Computed values

formula, space group, method, result
orthorhombic HgCd2Te3, "Imm2, #44", PET-OMAD-S (machine-learned potential), direction-averaged lattice contribution to the thermal conductivity at room temperature 1.530 W/(m K); lattice thermal conductivity (κxx + κyy + κzz)/3 at room temperature with one isotope per element 1.537 W/(m K)
tetragonal HgCdS2, "I-42d, #122", vdW-DF3-opt2, cell volume per atom 25.9 A^3/atom
hexagonal CdScNaH6, "P-6, #174", BLYP, lowest zone-center optical phonon frequency (negative if imaginary) 56.39 cm^-1
tetragonal CuCo4Sc5, "P4/mmm, #123", DFT-PBEsol, density of electronic states g(E) within roughly 0.2 eV on either side of the Fermi level 0.522 states/eV per atom
tetragonal MnIrCaSi2, "I-4m2, #119", hybrid DFT (HSE06), calculated VBM–CBM gap 0.00 eV
rhombohedral Ra4AsP3H4, "R3m, #160", rMS-RPBEl, enthalpy of formation -0.67 eV/atom
Sr2GaAuN, P4/mmm, PET-OMat-S (machine-learned potential), bulk modulus B 45 GPa
MgZnCdHgSe4, I-4, hybrid DFT (HSE06), a-axis length 5.997 Å; cell length c 11.96 Å; mass density 5.548 g/cc; ⟨dNN⟩ 2.540 Å
MgCd4Te5, I-4m2, TASK, CBM effective mass 0.16 mₑ
trigonal Zn2LiCsP2, "P-3m1, #164", PET-OMat-S (machine-learned potential), bulk modulus B 39 GPa
VWRhPd, Pmmm, DFT (r2SCAN), "speed of sound (shear waves, polycrystal) 3.179 km/s; θD from elastic constants 435.9 K"
monoclinic BaC2, "C2/c, #15", AFQMC, cohesive energy per atom 5.777 eV/atom